Calculated properties

Compound & Space group & Case & Functional & Remark & Surface energy [J/m^2] \\
\hline
ZrRuRhGa & F$\bar{4}$3m, cubic & (110) face, film thickness 11.0 Å & PET-OMat-S (machine-learned potential) & - & 1.84 \\
Ba$_{2}$AuO$_{4}$ & I4/mmm, tetragonal & (001) face, film thickness 6.4 Å & HSE06 & doubtful: it includes the strain energy of another functional's geometry & 0.49 \\
SrAuBi & F-43m & (110) surface, 10.0 Å film & BEEF-vdW & doubtful: it includes the strain energy of another functional's geometry & 0.51 \\
Ti$_{3}$Cu$_{2}$Ga & P4/mmm, tetragonal & (110) face, film thickness 5.9 Å & PET-OMat-S (machine-learned potential) & - & 1.63 \\
Pd$_{2}$Al & Pnma, orthorhombic & (100) face, film thickness 10.8 Å & r2SCAN & - & 1.74 \\
Ca$_{3}$Zn$_{2}$Ge$_{4}$ & C2/m, monoclinic & (010) face, film thickness 8.4 Å & HISS & doubtful: it includes the strain energy of another functional's geometry & 0.84 \\
3C-SrIrO$_{3}$ & - & (100) face, film thickness 8.4 Å & LDA & doubtful: it includes the strain energy of another functional's geometry & 1.72 \\
U$_{2}$Pt$_{2}$In & P4$_{2}$/mnm, tetragonal & (100) face, film thickness 11.1 Å & LDA & doubtful: it includes the strain energy of another functional's geometry & 1.94 \\
caesium tribromide (CsBr$_{3}$) & R$\bar{3}$m, rhombohedral & (11$\bar{2}$0) face, film thickness 16.0 Å & PET-MAD-S 1.6 (machine-learned potential) & - & 0.09 \\
Ag$_{2}$HgGeSe$_{3}$Te & Cm, monoclinic & (010) face, film thickness 12.6 Å & PBEsol & - & 0.32 \\
Ti$_{6}$CuGa$_{2}$ & P$\bar{6}$2m, hexagonal & (10$\bar{1}$0) face, film thickness 6.3 Å & HSE06 & doubtful: it includes the strain energy of another functional's geometry & 2.22 \\
Sc2CoSiGe & C2/m & (001) surface, 8.3 Å film & r2SCAN & - & 1.31 \\